Calculated properties

SnSi₅C₃Ge₃ [Pmm2, No. 25], substitutional B on the C site (BC) (site 1 of 3), 1 in every 12 substituted | PBEsol | average DOS within approximately ±0.4 eV of the Fermi level: 0.144 states/eV per atom
TiIr₂Ga [I4/mmm, No. 139] | SOGGA | average DOS within approximately ±0.4 eV of the Fermi level: 0.277 states/eV per atom
Nb₆C₅N [P3̄1m, No. 162], neutral C-site vacancy (VC) (site 1 of 3), cell size N_atoms = 36 | MS2 | average DOS within approximately ±0.4 eV of the Fermi level: 0.432 states/eV per atom
ScAl₂Si₂ [P3̄m1, No. 164], substitutional Mn on the Sc site (MnSc), 7.14% Mn doping | r2SCAN (remark: doubtful: the k-mesh, or the interpolation on it, may be too coarse) | average DOS within approximately ±0.4 eV of the Fermi level: 0.326 states/eV per atom
Ca₈As₅S [I4̄, No. 82] | r2SCAN | average DOS within approximately ±0.4 eV of the Fermi level: 0.470 states/eV per atom
MgLaPd₄In₂ [R3̄m, No. 166], substitutional Cd on the Mg site (CdMg), 1 in every 4 substituted | PBEsol | average DOS within approximately ±0.4 eV of the Fermi level: 0.506 states/eV per atom
PtCu2Al [C2/m], neutral Cu-on-Pt antisite, 36-atom cell | PBEsol | average DOS within approximately ±0.4 eV of the Fermi level: 0.316 states/eV per atom
VMoN2 [Pmm2] | PBEsol | average DOS within approximately ±0.4 eV of the Fermi level: 0.450 states/eV per atom | energy relative to the composition-weighted average of MoN and VN in their P6̄m2 forms: -21.84 meV/atom
Ca3ScNBiSb [C2/c] | GAM | average DOS within approximately ±0.4 eV of the Fermi level: 0.137 states/eV per atom | energy relative to the composition-weighted average of Ca₃ScNSb₂ and Ca₃ScNBi₂ in their Immm forms: 3.673 meV/atom
Hf₃GeCN [P3̄m1, No. 164], substitutional O on the N site (ON), 25% O doping | HSE06 | average DOS within approximately ±0.4 eV of the Fermi level: 0.262 states/eV per atom
MgPtAgGa [F4̄3m, No. 216], substitutional Cd on the Mg site (CdMg), 1 in every 8 substituted | r2SCAN (remark: doubtful) | average DOS within approximately ±0.4 eV of the Fermi level: 0.306 states/eV per atom
Sr₂Pd₃AuGa₄ [P4̄m2, No. 115] | HSE06 | average DOS within approximately ±0.4 eV of the Fermi level: 0.413 states/eV per atom
Mg6LaCu2 [P4/mmm], Ca substituting for Mg (site 2 of 3), 1 in 24 | HSE06 | average DOS within approximately ±0.4 eV of the Fermi level: 0.463 states/eV per atom
SrMg2AuGa [I4mm], neutral Au-on-Ga antisite, 25-atom cell | r2SCAN+D4 | average DOS within approximately ±0.4 eV of the Fermi level: 0.505 states/eV per atom
WNi₂Si₃ [Pmc2₁, No. 26] | optPBE-vdW | average DOS within approximately ±0.4 eV of the Fermi level: 0.274 states/eV per atom
Co3NiO8 [R-3m] | rVV10 | average DOS within approximately ±0.4 eV of the Fermi level: 0.735 states/eV per atom | near-EF spin polarization: -54.44 % | shear modulus (VRH average): 34.94 GPa | polycrystalline Young's modulus (Hill): 91.56 GPa | elastic constant C11: 316.4 GPa | elastic constant C12: 103.5 GPa
β-W-type Nb₃In, substitutional Na on the In site (NaIn), 1 in every 8 substituted | mBEEF | average DOS within approximately ±0.4 eV of the Fermi level: 1.239 states/eV per atom
Ti₂Ir₆B [Fm3̄m, No. 225] | r2SCAN-L | average DOS within approximately ±0.4 eV of the Fermi level: 0.418 states/eV per atom
HfCuGaAl [Pmmm, No. 47], neutral H interstitial defect (Hᵢ), cell size N_atoms = 32 | N12 | average DOS within approximately ±0.4 eV of the Fermi level: 0.318 states/eV per atom
Mg₄Pt₂PdAu [R3̄m, No. 166], substitutional Cu on the Pt site (CuPt), 1 in every 8 substituted | r2SCAN-L | average DOS within approximately ±0.4 eV of the Fermi level: 0.330 states/eV per atom
Sr4Mg3 [Cmmm], Cd substituting for Mg, 1 in 12 | PBEsol | average DOS within approximately ±0.4 eV of the Fermi level: 1.069 states/eV per atom
CaPtP [P2₁3, No. 198], neutral N interstitial defect (Nᵢ), cell size N_atoms = 24 | r2SCAN | average DOS within approximately ±0.4 eV of the Fermi level: 0.343 states/eV per atom
Sr3Rh2Zn [R-3c], La substituting for Sr, 1 in 12 | r2SCAN+SOC | average DOS within approximately ±0.4 eV of the Fermi level: 0.445 states/eV per atom
Mg₅LaY₂ [I4/mmm, No. 139], neutral Y-site vacancy (VY), cell size N_atoms = 40 | rMS-RPBEl (remark: doubtful: the average over energy may be far from the value at the Fermi level itself, and can even change the other way) | average DOS within approximately ±0.4 eV of the Fermi level: 0.757 states/eV per atom
Mg4RhAu2Ag [R-3m], Cd substituting for Mg (next to 3 Ag, 4 Au, 6 Mg and 1 Rh), 1 in 16 | r2SCAN+SOC | average DOS within approximately ±0.4 eV of the Fermi level: 0.316 states/eV per atom
LuAg₄ [C2/m, No. 12] | r2SCAN+SOC | average DOS within approximately ±0.4 eV of the Fermi level: 0.288 states/eV per atom
CaY3Ni8 [Cm], Cu substituting for Ni (site 3 of 4), 1 in 24 | HISS | average DOS within approximately ±0.4 eV of the Fermi level: 0.381 states/eV per atom
Cu₃SbS₄ [P4̄3m, No. 215], substitutional Mg on the Cu site (MgCu), 1 in every 12 substituted | BEEF-vdW | average DOS within approximately ±0.4 eV of the Fermi level: 0.321 states/eV per atom
L12 TiAl3 [Pm-3m], W substituting for Ti, 6.25% W | HISS | average DOS within approximately ±0.4 eV of the Fermi level: 0.414 states/eV per atom
Y₂Au₄ZnGa₃ [C222, No. 21], substitutional Ni on the Au site (NiAu) (site 2 of 3), 1 in every 12 substituted | HSEsol | average DOS within approximately ±0.4 eV of the Fermi level: 0.391 states/eV per atom
Pd₃CuGa₂ [P4/mmm, No. 123] | HSE06 | average DOS within approximately ±0.4 eV of the Fermi level: 0.277 states/eV per atom
ScTi₂Ir₉ [P4/mmm, No. 123] | r2SCAN | average DOS within approximately ±0.4 eV of the Fermi level: 0.806 states/eV per atom